crystal & space group & case & theory & remark & result \\
\hline
hafnia & Pca2$_{1}$, No. 29 & C substitutional on O next to a Ta substitutional on Hf (C$_{\mathrm{O}}$–Ta$_{\mathrm{Hf}}$), charge 0, spin 1/2, on the O site with 3 Hf at a mean 2.10 Å, about C1 symmetry, nucleus: Ta with 1 C at 1.96 Å and 6 O at 2.04 to 2.25 Å, part of the defect, 1.96 Å from the atom with the most spin & HSE & this charge is never the stable one; the electron may be partly the host's own & spin density integrated over the atom's Voronoi cell 0.076 electrons; local s-channel spin population (PAW-sphere projection) 0.002 electrons; atomic p spin population ρ$_{p}$ (PAW sphere) 0.001 electrons; d-orbital spin population in the atom's PAW sphere 0.074 electrons; f-electron spin density integrated over the atomic PAW sphere 0.007 electrons \\
beta-silicon carbide & - & P substitutional on Si next to a C-site vacancy (P$_{\mathrm{Si}}$–V$_{\mathrm{C}}$), 3C polytype, charge 0, spin 1/2, about Cs symmetry, nucleus: Si with 3 C at 1.87 to 1.89 Å, with the most spin & DD-PBE0 on HSE06 geometries & - & spin density integrated over the atom's Voronoi cell 0.272 electrons \\
diamond cubic silicon & - & substitutional Pt next to substitutional S (Pt$_{\mathrm{Si}}$–S$_{\mathrm{Si}}$), charge +1, spin 1/2, about C1 symmetry, nucleus: Si with 4 Si at 2.35 to 2.37 Å, 3.86 Å from the atom with the most spin, mean of 2 alike & DD-PBE0 on HSE06 geometries & - & spin density integrated over the atom's Voronoi cell 0.042 electrons \\
HZO & Pc, No. 7 & C substitutional on O next to a C substitutional on O (C$_{\mathrm{O}}$–C$_{\mathrm{O}}$), polar orthorhombic phase, Hf and Zr in alternate (001) planes, charge +1, spin 1/2, on the O site with 2 Hf and 2 Zr at a mean 2.19 Å and the O site with 2 Hf and 2 Zr at a mean 2.19 Å, about C1 symmetry, nucleus: Zr with 6 O at 1.97 to 2.43 Å and 2 C at 2.28 to 2.32 Å, 2.28 Å from the atom with the most spin & PBEsol on HSE06 geometries & this charge is never the stable one & spin density integrated over the atom's Voronoi cell 0.125 electrons \\
monoclinic zirconium dioxide & - & Co substitutional on Zr (Co$_{\mathrm{Zr}}$), charge -2, spin 3/2, about C1 symmetry, nucleus: Zr with 7 O at 1.97 to 2.34 Å, 3.85 Å from the atom with the most spin & r2SCAN on HSE06 geometries & - & spin density integrated over the atom's Voronoi cell 0.006 electrons \\